{"compound": "amorphous oxide with a metal composition of In:Ga:Zn = 3:2:1", "system": "O atom (bonded to 2 In and 2 Ga; 3.85 Å from the defect) at an O vacancy holding two H (charge 0; as two H on metals; the missing O was bonded to 3 In and 1 Ga; nearest metals In at 2.1 Å, Ga at 2.2 Å, In at 2.4 Å, In at 2.4 Å and Ga at 3.7 Å)", "method": "LAK on r2SCAN geometries", "remark": "such values missed their lab check; a learned potential made the glass", "¹⁷O quadrupole coupling constant (C_Q) [MHz]": -1.27}
{"compound": "amorphous In-Zn oxide (In:Zn = 5:1)", "system": "O atom (bonded to 4 In; 3.04 Å from the defect) at an O vacancy (charge 0; the missing O was bonded to 3 In; nearest metals In at 1.6 Å, In at 1.9 Å, In at 2.1 Å, In at 3.6 Å and In at 3.6 Å)", "method": "DFT (r2SCAN)", "remark": "such values missed their lab check; a learned potential made the glass; the sign means little, as η is near 1", "¹⁷O quadrupole coupling constant (C_Q) [MHz]": -2.29, "quadrupolar asymmetry parameter ηQ": 1}
{"compound": "amorphous oxide with a metal composition of In:Ga:Zn = 2:3:1", "system": "O atom (of a hydroxyl; neighbours Ga at 1.88 Å (which has 4 O), In at 2.15 Å (6 O); H at 0.988 Å; 0.99 Å from the defect) at interstitial H (charge +1; as a hydroxyl; nearest metals Ga at 2.4 Å, In at 2.5 Å, Ga at 2.5 Å, Ga at 2.8 Å and Ga at 3.0 Å)", "method": "DFT (r2SCAN)", "remark": "such values missed their lab check; a learned potential made the glass; includes a lasting rearrangement of the glass; the sign means little, as η is near 1", "¹⁷O quadrupole coupling constant (C_Q) [MHz]": -5.26, "quadrupolar asymmetry parameter ηQ": 0.95}
{"compound": "amorphous oxide with a metal composition of In:Ga:Zn = 4:1:1", "system": "O atom (bonded to 3 In; 3.78 Å from the defect) at an O vacancy holding two H (charge +2; as one H on metal and a hydroxyl; the missing O was bonded to 3 In and 1 Zn; nearest metals In at 2.1 Å, In at 2.3 Å, Zn at 2.3 Å, In at 2.6 Å and Ga at 3.3 Å)", "method": "DFT (r2SCAN)", "remark": "such values missed their lab check; a learned potential made the glass", "¹⁷O quadrupole coupling constant (C_Q) [MHz]": 5.85, "quadrupolar asymmetry parameter ηQ": 0.28}
{"compound": "amorphous indium-gallium oxide (2:1 In:Ga)", "system": "O atom (bonded to 3 In and 1 Ga; 3.23 Å from the defect) at an O vacancy holding one H (charge +1; as H on metal; the missing O was bonded to 2 In and 2 Ga; nearest metals Ga at 1.8 Å, In at 2.2 Å, Ga at 2.3 Å, In at 2.4 Å and Ga at 3.4 Å)", "method": "DFT (r2SCAN)", "remark": "such values missed their lab check; a learned potential made the glass; the structure isn't a minimum in HSE06", "¹⁷O quadrupole coupling constant (C_Q) [MHz]": -2.89, "quadrupolar asymmetry parameter ηQ": 0.46}
{"compound": "amorphous oxide with a metal composition of In:Ga:Zn = 1:1:2", "system": "O atom (bonded to 2 In and 1 Ga; 3.57 Å from the defect) at an O vacancy (charge +2; the missing O was bonded to 2 In and 2 Zn; nearest metals Zn at 1.8 Å, In at 2.3 Å, In at 2.3 Å, Zn at 2.8 Å and Ga at 3.3 Å)", "method": "LAK on r2SCAN geometries", "remark": "such values missed their lab check; a learned potential made the glass", "¹⁷O quadrupole coupling constant (C_Q) [MHz]": -3.18}
{"compound": "amorphous In-Ga-Zn oxide (In:Ga:Zn = 1:4:1)", "system": "O atom (bonded to 1 In and 2 Ga; 3.35 Å from the defect) at an O vacancy holding one H (charge +1; as H on metal; the missing O was bonded to 3 Ga; nearest metals Ga at 1.7 Å, Ga at 1.9 Å, Ga at 2.4 Å, Ga at 3.6 Å and Ga at 3.8 Å)", "method": "LAK on r2SCAN geometries", "remark": "such values missed their lab check; a learned potential made the glass", "¹⁷O quadrupole coupling constant (C_Q) [MHz]": 4.19}
{"compound": "amorphous oxide with a metal composition of In:Ga:Zn = 2:1:3", "system": "O atom (bonded to 1 In, 1 Ga and 2 Zn at 1.85 to 2.32 Å), defect-free, quenched sample 6", "method": "HSE06 on r2SCAN geometries", "remark": "such values missed their lab check; a learned potential made the glass", "¹⁷O quadrupole coupling constant (C_Q) [MHz]": 2.87}
{"compound": "amorphous gallium-zinc oxide (2:1 Ga:Zn)", "system": "O atom (neighbours Ga at 1.87 Å (which has 4 O), Ga at 1.89 Å (4 O), Ga at 2.04 Å (5 O); 3.32 Å from the defect) at an O vacancy with one H 2.5 Å away (charge -1; as H on metal; the missing O was bonded to 2 Ga and 2 Zn; the metals nearest to the vacant site are Zn at 1.6 Å, Ga at 2.1 Å, Ga at 2.2 Å, Zn at 2.4 Å and Ga at 3.6 Å)", "method": "DFT (r2SCAN)", "remark": "such values missed their lab check; a learned potential made the glass; metals trap two of the electrons", "¹⁷O quadrupole coupling constant (C_Q) [MHz]": 5.60, "quadrupolar asymmetry parameter ηQ": 0.13}
{"compound": "amorphous gallium-zinc oxide (1:1 Ga:Zn)", "system": "O atom (bonded to 4 Zn at 1.87 to 2.28 Å), defect-free, quenched sample 4", "method": "DFT (r2SCAN)", "remark": "such values missed their lab check; a learned potential made the glass", "¹⁷O quadrupole coupling constant (C_Q) [MHz]": -3.21, "quadrupolar asymmetry parameter ηQ": 0.61}
{"compound": "amorphous In-Ga-Zn oxide (In:Ga:Zn = 2:1:2)", "system": "O atom (bonded to 1 In, 1 Ga and 1 Zn at 1.85 to 2.07 Å), defect-free, quenched sample 6", "method": "DFT (r2SCAN)", "remark": "such values missed their lab check; a learned potential made the glass", "¹⁷O quadrupole coupling constant (C_Q) [MHz]": 5.14, "quadrupolar asymmetry parameter ηQ": 0.41}
{"compound": "amorphous gallium-zinc oxide (5:1 Ga:Zn)", "system": "O atom (bonded to 2 Ga and 1 Zn; 2.76 Å from the defect) at an O vacancy with one H 2.0 Å away (charge -1; as H on metal; the missing O was bonded to 3 Ga; the metals nearest to the vacant site are Ga at 1.2 Å, Ga at 1.5 Å, Ga at 2.9 Å, Ga at 3.3 Å and Ga at 3.5 Å)", "method": "DFT (r2SCAN)", "remark": "such values missed their lab check; a learned potential made the glass; metals trap two of the electrons; includes a lasting rearrangement of the glass", "¹⁷O quadrupole coupling constant (C_Q) [MHz]": -5.61, "quadrupolar asymmetry parameter ηQ": 0.53}
{"compound": "amorphous indium-zinc oxide (1:2 In:Zn)", "system": "O atom (neighbours In at 2.14 Å (which has 5 O), In at 2.14 Å (6 O), In at 2.16 Å (6 O); 2.52 Å from the defect) at interstitial H (charge -1; as H on metal; nearest metals Zn at 1.6 Å, In at 2.2 Å, Zn at 2.4 Å, In at 3.1 Å and Zn at 3.1 Å)", "method": "DFT (r2SCAN)", "remark": "such values missed their lab check; a learned potential made the glass; usually not the lowest form at this charge; the sign means little, as η is near 1", "¹⁷O quadrupole coupling constant (C_Q) [MHz]": -6.01, "quadrupolar asymmetry parameter ηQ": 0.99}
{"compound": "amorphous In-Ga-Zn oxide (In:Ga:Zn = 1:1:4)", "system": "O atom (bonded to 1 In and 3 Zn; 2.73 Å from the defect) at interstitial H (charge -1; as H on metal; nearest metals Zn at 1.6 Å, Zn at 1.8 Å, Zn at 2.7 Å, Zn at 3.0 Å and Ga at 3.1 Å)", "method": "DFT (r2SCAN)", "remark": "such values missed their lab check; a learned potential made the glass; usually not the lowest form at this charge", "¹⁷O quadrupole coupling constant (C_Q) [MHz]": 2.61, "quadrupolar asymmetry parameter ηQ": 0.81}
{"compound": "amorphous gallium-zinc oxide (1:2 Ga:Zn)", "system": "O atom (bonded to 2 Ga and 2 Zn; 3.93 Å from the defect) at an O vacancy (charge 0; the missing O was bonded to 1 Ga and 2 Zn; nearest metals Zn at 1.3 Å, Ga at 1.6 Å, Zn at 1.7 Å, Zn at 3.4 Å and Ga at 3.5 Å)", "method": "DFT (r2SCAN)", "remark": "such values missed their lab check; a learned potential made the glass", "¹⁷O quadrupole coupling constant (C_Q) [MHz]": -4.03, "quadrupolar asymmetry parameter ηQ": 0.76}
{"compound": "amorphous oxide with a metal composition of In:Ga:Zn = 1:2:1", "system": "O atom (bonded to 1 In and 2 Ga; 3.16 Å from the defect) at interstitial H (charge -1; as a hydroxyl; nearest metals Zn at 2.3 Å, Zn at 2.4 Å, Ga at 2.6 Å, Zn at 2.8 Å and Ga at 3.1 Å)", "method": "DFT (r2SCAN)", "remark": "such values missed their lab check; a learned potential made the glass; metals trap two of the electrons, and in HSE06 such forms are almost never as stable as charge +1", "¹⁷O quadrupole coupling constant (C_Q) [MHz]": 4.48, "quadrupolar asymmetry parameter ηQ": 0.46}
{"compound": "amorphous In-Ga-Zn oxide (In:Ga:Zn = 5:1:6)", "system": "O atom (bonded to 1 In, 1 Ga and 2 Zn; 2.90 Å from the defect) at interstitial H (charge +1; as a hydroxyl; nearest metals Ga at 2.6 Å, In at 2.7 Å, In at 2.8 Å, In at 2.9 Å and Zn at 3.3 Å)", "method": "LAK on r2SCAN geometries", "remark": "such values missed their lab check; a learned potential made the glass", "¹⁷O quadrupole coupling constant (C_Q) [MHz]": -2.59}
{"compound": "amorphous indium-gallium oxide (3:1 In:Ga)", "system": "O atom (bonded to 3 In and 1 Ga at 1.92 to 2.33 Å), defect-free, quenched sample 6", "method": "HSE06 on r2SCAN geometries", "remark": "such values missed their lab check; a learned potential made the glass; the sign means little, as η is near 1", "¹⁷O quadrupole coupling constant (C_Q) [MHz]": -1.46}
{"compound": "amorphous Ga2O3", "system": "O atom (bonded to 3 Ga; 3.78 Å from the defect) at an O vacancy holding one H (charge -1; as H on metal; the missing O was bonded to 3 Ga; nearest metals Ga at 1.5 Å, Ga at 1.7 Å, Ga at 2.0 Å, Ga at 3.1 Å and Ga at 3.3 Å)", "method": "DFT (r2SCAN)", "remark": "such values missed their lab check; a learned potential made the glass; metals trap two of the electrons", "¹⁷O quadrupole coupling constant (C_Q) [MHz]": 6.77, "quadrupolar asymmetry parameter ηQ": 0.29}
{"compound": "amorphous indium-zinc oxide (2:1 In:Zn)", "system": "O atom (bonded to 4 In; 2.88 Å from the defect) at an O vacancy holding one H (charge -1; as H on metal; the missing O was bonded to 2 In and 2 Zn; nearest metals Zn at 1.8 Å, In at 1.8 Å, Zn at 2.3 Å, In at 2.3 Å and Zn at 3.3 Å)", "method": "HSE06 on r2SCAN geometries", "remark": "such values missed their lab check; a learned potential made the glass; the structure isn't a minimum in HSE06; it may ionize in a larger cell; metals trap two of the electrons, and in HSE06 such forms are almost never as stable as charge +1", "¹⁷O quadrupole coupling constant (C_Q) [MHz]": 2.54}
{"compound": "amorphous indium-gallium oxide (1:2 In:Ga)", "system": "O atom (bonded to 1 In and 2 Ga at 1.83 to 2.31 Å), defect-free, quenched sample 6", "method": "DFT (r2SCAN)", "remark": "such values missed their lab check; a learned potential made the glass", "¹⁷O quadrupole coupling constant (C_Q) [MHz]": 4.80, "quadrupolar asymmetry parameter ηQ": 0.73}
{"compound": "amorphous oxide with a metal composition of In:Ga:Zn = 1:3:6", "system": "O atom (bonded to 1 In and 2 Ga at 1.84 to 2.14 Å), defect-free, quenched sample 6", "method": "DFT (r2SCAN)", "remark": "such values missed their lab check; a learned potential made the glass", "¹⁷O quadrupole coupling constant (C_Q) [MHz]": 5.19, "quadrupolar asymmetry parameter ηQ": 0.29}
{"compound": "amorphous oxide with a metal composition of In:Ga:Zn = 10:1:1", "system": "O atom (bonded to 2 In and 1 Ga; 2.68 Å from the defect) at interstitial H (charge -1; as H on metal; nearest metals In at 1.8 Å, Zn at 2.7 Å, In at 2.9 Å, In at 3.3 Å and Ga at 3.3 Å)", "method": "LAK on r2SCAN geometries", "remark": "such values missed their lab check; a learned potential made the glass; the structure isn't a minimum in HSE06; usually not the lowest form at this charge", "¹⁷O quadrupole coupling constant (C_Q) [MHz]": 3.45}
{"compound": "amorphous indium-gallium oxide (1:5 In:Ga)", "system": "O atom (bonded to 3 Ga; 2.81 Å from the defect) at an O vacancy holding one H (charge -1; as H on metal; the missing O was bonded to 4 Ga; nearest metals Ga at 1.4 Å, Ga at 1.8 Å, Ga at 2.3 Å, Ga at 2.5 Å and Ga at 3.3 Å)", "method": "HSE06 on r2SCAN geometries", "remark": "such values missed their lab check; a learned potential made the glass; it may ionize in a larger cell; metals trap two of the electrons, and in HSE06 such forms are almost never as stable as charge +1; the sign means little, as η is near 1", "¹⁷O quadrupole coupling constant (C_Q) [MHz]": 4.57}
{"compound": "a-InGaZnO4 (cooling rate 3 K/ps)", "system": "O atom (bonded to 1 In, 1 Ga and 1 Zn; 2.59 Å from the defect) at an O vacancy (charge +2; the missing O was bonded to 2 In, 1 Ga and 1 Zn; nearest metals Zn at 2.3 Å, Ga at 2.3 Å, In at 2.4 Å, In at 2.4 Å and Zn at 3.7 Å)", "method": "LAK on r2SCAN geometries", "remark": "such values missed their lab check; a learned potential made the glass", "¹⁷O quadrupole coupling constant (C_Q) [MHz]": 4.79}
{"compound": "amorphous indium-gallium oxide (1:1 In:Ga)", "system": "O atom (bonded to 2 In and 1 Ga at 1.83 to 2.13 Å), defect-free, quenched sample 6", "method": "HSE06 on r2SCAN geometries", "remark": "such values missed their lab check; a learned potential made the glass", "¹⁷O quadrupole coupling constant (C_Q) [MHz]": 4.47}
{"compound": "amorphous gallium-zinc oxide (1:5 Ga:Zn)", "system": "O atom (bonded to 4 Zn; 3.79 Å from the defect) at an O vacancy (charge +2; the missing O was bonded to 1 Ga and 3 Zn; nearest metals Zn at 2.0 Å, Zn at 2.4 Å, Zn at 2.6 Å, Ga at 2.6 Å and Zn at 3.0 Å)", "method": "LAK on r2SCAN geometries", "remark": "such values missed their lab check; a learned potential made the glass", "¹⁷O quadrupole coupling constant (C_Q) [MHz]": 1.41}
{"compound": "amorphous In-Ga-Zn oxide (In:Ga:Zn = 1:3:2)", "system": "O atom (bonded to 1 In and 2 Ga; 3.41 Å from the defect) at interstitial H (charge -1; as a hydroxyl; nearest metals Ga at 2.4 Å, Ga at 2.7 Å, Ga at 2.7 Å, In at 2.7 Å and In at 2.8 Å)", "method": "HSE06 on r2SCAN geometries", "remark": "such values missed their lab check; a learned potential made the glass; metals trap two of the electrons, and in HSE06 such forms are almost never as stable as charge +1", "¹⁷O quadrupole coupling constant (C_Q) [MHz]": 4.76}
{"compound": "amorphous In2O3", "system": "O atom (bonded to 3 In; 2.85 Å from the defect) at interstitial H (charge -1; as a hydroxyl; nearest metals In at 2.7 Å, In at 2.8 Å, In at 2.9 Å, In at 3.2 Å and In at 3.7 Å)", "method": "HSE06 on r2SCAN geometries", "remark": "such values missed their lab check; a learned potential made the glass; metals trap two of the electrons, and in HSE06 such forms are almost never as stable as charge +1", "¹⁷O quadrupole coupling constant (C_Q) [MHz]": 4.94}
{"compound": "amorphous oxide with a metal composition of In:Ga:Zn = 2:1:1", "system": "O atom (bonded to 1 In, 1 Ga and 2 Zn; 2.95 Å from the defect) at an O vacancy with one H 3.1 Å away (charge -1; as H on metal; the missing O was bonded to 1 Ga and 2 Zn; the metals nearest to the vacant site are Zn at 1.6 Å, Ga at 1.6 Å, Zn at 2.2 Å, Zn at 2.6 Å and In at 3.3 Å)", "method": "HSE06 on r2SCAN geometries", "remark": "such values missed their lab check; a learned potential made the glass; the structure isn't a minimum in HSE06; it may ionize in a larger cell; metals trap two of the electrons, and in HSE06 such forms are almost never as stable as charge +1", "¹⁷O quadrupole coupling constant (C_Q) [MHz]": 2.83}
{"compound": "amorphous indium-zinc oxide (1:5 In:Zn)", "system": "O atom (bonded to 4 Zn; 3.22 Å from the defect) at interstitial H (charge -1; as H on metal; nearest metals Zn at 1.6 Å, Zn at 1.7 Å, Zn at 2.9 Å, Zn at 3.2 Å and Zn at 3.2 Å)", "method": "HSE06 on r2SCAN geometries", "remark": "such values missed their lab check; a learned potential made the glass; usually not the lowest form at this charge; includes a lasting rearrangement of the glass; the sign means little, as η is near 1", "¹⁷O quadrupole coupling constant (C_Q) [MHz]": -1.30}
{"compound": "amorphous oxide with a metal composition of In:Ga:Zn = 3:1:1", "system": "O atom (of a hydroxyl; neighbours Zn at 2.02 Å (which has 4 O), In at 2.19 Å (6 O), In at 2.35 Å (6 O); H at 0.990 Å; 0.99 Å from the defect) at interstitial H (charge +1; as a hydroxyl; nearest metals Zn at 2.3 Å, In at 2.6 Å, In at 2.6 Å, In at 2.6 Å and In at 3.0 Å)", "method": "DFT (r2SCAN)", "remark": "such values missed their lab check; a learned potential made the glass; the structure isn't a minimum in HSE06; includes a lasting rearrangement of the glass; the sign means little, as η is near 1", "¹⁷O quadrupole coupling constant (C_Q) [MHz]": 4.70, "quadrupolar asymmetry parameter ηQ": 0.95}